Simulation summary

crystal, space group, theory, remark, result
Ca2 Ge1 Si1 Zn2, "P-6m2, #187", PET-OMAD-S (machine-learned potential), -, modulus of rigidity (Hill average) 42.86 GPa; E_VRH 101.7 GPa; single-crystal elastic constant C11 155.2 GPa; single-crystal elastic constant C12 29.53 GPa; single-crystal elastic constant C13 30.17 GPa; single-crystal elastic constant C33 54.56 GPa
Ag1 Cu1 Mg1 Zr1, "F-43m, #216", EAM (force field), -, modulus of rigidity (Hill average) 28.50 GPa; E_VRH 78.04 GPa; single-crystal elastic constant C11 114.5 GPa; single-crystal elastic constant C12 92.01 GPa; single-crystal elastic constant C44 52.15 GPa; Poisson's ratio (Hill) 0.369
O4 Pt1 Sr3, "I4/mmm, #139", MACE-MPA-0 (machine-learned potential), -, modulus of rigidity (Hill average) 26.84 GPa; E_VRH 73.32 GPa; single-crystal elastic constant C11 214.1 GPa; single-crystal elastic constant C12 106.8 GPa; single-crystal elastic constant C13 22.07 GPa; single-crystal elastic constant C33 140.0 GPa
Al2 As1 In2 P2 Sb1, "P1, #1", PET-OMat-S (machine-learned potential), -, modulus of rigidity (Hill average) 31.95 GPa; E_VRH 81.08 GPa; frequency of the highest optical mode at Γ in the computed cell 409.1 1/cm; mixing enthalpy with respect to I-4 In4P2AsSb and I-4 Al4P2AsSb -0.390 meV atom⁻¹; Poisson's ratio (Hill) 0.269; Vickers hardness predicted by an empirical model 4.825 GPa
Ge1 Hf3 Si1 Zr1, "C2, #5", PET-MAD-S 1.6 (machine-learned potential), -, modulus of rigidity (Hill average) 81.81 GPa; E_VRH 200.3 GPa; frequency of the highest optical mode at Γ in the computed cell 310.5 1/cm; mixing enthalpy with respect to I422 Hf4GeSi and I422 Zr4GeSi 1.489 meV atom⁻¹; Poisson's ratio (Hill) 0.225; aggregate compressional wave velocity V_P 4.671 km/s
Ag1 Cu1 Hg1 S4 Sn1, "I-4, #82", PET-OMat-S (machine-learned potential), -, modulus of rigidity (Hill average) 18.39 GPa; E_VRH 49.73 GPa; frequency of the highest optical mode at Γ in the computed cell 311.1 1/cm; mixing enthalpy with respect to I-42m Cu2HgSnS4 and I-42m Ag2HgSnS4 -1.388 meV atom⁻¹; Poisson's ratio (Hill) 0.352; aggregate compressional wave velocity V_P 3.839 km/s
Pb1 S2 Zn1, "R-3m, #166", LDA, -, modulus of rigidity (Hill average) 28.87 GPa; E_VRH 77.60 GPa; single-crystal elastic constant C11 111.9 GPa; single-crystal elastic constant C12 68.94 GPa; single-crystal elastic constant C13 63.68 GPa; single-crystal elastic constant C33 130.3 GPa
Cd1 Pb4 Se2 Te3, "R3m, #160", PET-OMat-S (machine-learned potential), -, modulus of rigidity (Hill average) 13.49 GPa; E_VRH 36.60 GPa; single-crystal elastic constant C11 59.43 GPa; single-crystal elastic constant C12 36.36 GPa; single-crystal elastic constant C13 32.41 GPa; single-crystal elastic constant C33 61.30 GPa
BaSr2O3, Cmcm, PBEsol, -, modulus of rigidity (Hill average) 39.84 GPa; E_VRH 103.0 GPa; frequency of the highest optical mode at Γ in the computed cell 457.5 1/cm; mixing enthalpy with respect to P63/mmc BaO and P63/mmc SrO 16.11 meV atom⁻¹; Poisson's ratio (Hill) 0.293; aggregate compressional wave velocity V_P 4.904 km/s
Al4 Cu3 Rh1, "P4/mmm, #123", MACE-MPA-0 (machine-learned potential), -, modulus of rigidity (Hill average) 42.63 GPa; E_VRH 115.7 GPa; single-crystal elastic constant C11 149.4 GPa; single-crystal elastic constant C12 125.5 GPa; single-crystal elastic constant C13 122.9 GPa; single-crystal elastic constant C33 186.4 GPa
Cd1 Pb2 Se2 Te1, "P3m1, #156", LDA, -, modulus of rigidity (Hill average) 24.84 GPa; E_VRH 65.45 GPa; single-crystal elastic constant C11 93.61 GPa; single-crystal elastic constant C12 41.67 GPa; single-crystal elastic constant C13 47.02 GPa; single-crystal elastic constant C33 79.89 GPa
C1 Mo2 Si2 Sr1, "P4/mmm, #123", PET-OMAD-S (machine-learned potential), -, modulus of rigidity (Hill average) 93.99 GPa; E_VRH 230.8 GPa; single-crystal elastic constant C11 356.8 GPa; single-crystal elastic constant C12 59.12 GPa; single-crystal elastic constant C13 64.55 GPa; single-crystal elastic constant C33 213.3 GPa
Al2 In4 N3 Sb3, "P3m1, #156", MACE-MPA-0 (machine-learned potential), -, modulus of rigidity (Hill average) 11.92 GPa; E_VRH 33.31 GPa; single-crystal elastic constant C11 65.30 GPa; single-crystal elastic constant C12 36.34 GPa; single-crystal elastic constant C13 52.90 GPa; single-crystal elastic constant C33 95.58 GPa
W3Nb2MoRu3Ni3, P-1, PBEsol, -, modulus of rigidity (Hill average) 115.2 GPa; E_VRH 303.6 GPa; frequency of the highest optical mode at Γ in the computed cell 255.8 1/cm; mixing enthalpy with respect to Pmmm WMoRuNi and Pmmm WNbRuNi -3.884 meV atom⁻¹; Poisson's ratio (Hill) 0.317; aggregate compressional wave velocity V_P 5.752 km/s
LiIrSe2, P-3m1, PBEsol, -, modulus of rigidity (Hill average) 40.85 GPa; E_VRH 102.0 GPa; single-crystal elastic constant C11 174.2 GPa; single-crystal elastic constant C12 58.63 GPa; single-crystal elastic constant C13 36.99 GPa
Rh4 S1 Sc4 Te3, "P-43m, #215", PET-OMat-S (machine-learned potential), -, modulus of rigidity (Hill average) 51.94 GPa; E_VRH 135.8 GPa; frequency of the highest optical mode at Γ in the computed cell 261.6 1/cm; mixing enthalpy with respect to F-43m ScRhTe and F-43m ScRhS 28.80 meV atom⁻¹; Poisson's ratio (Hill) 0.307; aggregate compressional wave velocity V_P 5.194 km/s
In1 Se2 Y1, "R3m, #160", PET-OMAD-S (machine-learned potential), -, modulus of rigidity (Hill average) 19.95 GPa; E_VRH 51.07 GPa; Poisson's ratio (Hill) 0.280; aggregate compressional wave velocity V_P 3.452 km/s; aggregate shear-wave velocity V_S 1.907 km/s; θ_D from elastic constants 209.9 K
Ba1 Cu4 O6 Sr1, "C2/m, #12", HSE06, -, modulus of rigidity (Hill average) 45.92 GPa; E_VRH 119.0 GPa; mixing enthalpy with respect to Cmmm SrCu2O3 and Cmmm BaCu2O3 9.405 meV atom⁻¹; Poisson's ratio (Hill) 0.296; aggregate compressional wave velocity V_P 5.313 km/s; aggregate shear-wave velocity V_S 2.860 km/s
Cd1 P1 Se1 Tl1, "R3m, #160", PET-MAD-S 1.6 (machine-learned potential), -, modulus of rigidity (Hill average) 18.53 GPa; E_VRH 49.61 GPa; single-crystal elastic constant C11 84.08 GPa; single-crystal elastic constant C12 37.36 GPa; single-crystal elastic constant C13 31.85 GPa; single-crystal elastic constant C33 89.91 GPa
Al2 N1 Y6, "Fm-3m, #225", PBEsol, -, modulus of rigidity (Hill average) 45.80 GPa; E_VRH 111.7 GPa; single-crystal elastic constant C11 118.5 GPa; single-crystal elastic constant C12 40.31 GPa; single-crystal elastic constant C44 50.88 GPa; Poisson's ratio (Hill) 0.220
Al7 Pt1, "P2/m, #10", MACE-MPA-0 (machine-learned potential), -, modulus of rigidity (Hill average) 26.90 GPa; E_VRH 73.91 GPa; Poisson's ratio (Hill) 0.373; aggregate compressional wave velocity V_P 5.139 km/s; aggregate shear-wave velocity V_S 2.309 km/s; θ_D from elastic constants 309.1 K
HgAsP, R3m, MACE-MPA-0 (machine-learned potential), doubtful: it relaxed to a cell whose proportions differ from the given one's by over 8%, modulus of rigidity (Hill average) 10.52 GPa; E_VRH 27.55 GPa; Poisson's ratio (Hill) 0.309
Cu2 S3 Zr1, "C2/m, #12", PBEsol, -, modulus of rigidity (Hill average) 23.89 GPa; E_VRH 63.41 GPa; Poisson's ratio (Hill) 0.327; aggregate compressional wave velocity V_P 4.389 km/s; aggregate shear-wave velocity V_S 2.226 km/s
C1 N2 Ta3 V3, "P3m1, #156", PET-OMAD-S (machine-learned potential), -, modulus of rigidity (Hill average) 97.59 GPa; E_VRH 257.9 GPa; single-crystal elastic constant C11 419.1 GPa; single-crystal elastic constant C12 131.0 GPa; single-crystal elastic constant C13 166.3 GPa; single-crystal elastic constant C33 404.1 GPa